Computed values

Calculations on an O atom (bonded to 1 Ga and 3 Zn at 1.96 to 2.02 Å) in a-GaZnO (Ga:Zn = 2:1) (quenched, defect-free, sample ID 2) with LAK on r2SCAN geometries (remark: such values missed their lab check; a learned potential made the glass) yield a quadrupole coupling C_Q of ¹⁷O of 3.11 MHz.
Calculations on the iridium–platinum neutral-atom pair in isolation (lowest state found, impact parameter b = 0, vs. E_cm) with scalar-relativistic ωB97M-V (remark: not checked against measurements; lacks spin-orbit coupling, which matters here) yield a distance of closest approach (at 1 eV) of 1.873 Å, a distance of closest approach (at 3 eV) of 1.807 Å, a distance of closest approach (at 10 eV) of 1.665 Å, a distance of closest approach (at 30 eV) of 1.479 Å, a distance of closest approach (at 100 eV) of 1.236 Å and a distance of closest approach (at 300 eV) of 1.012 Å.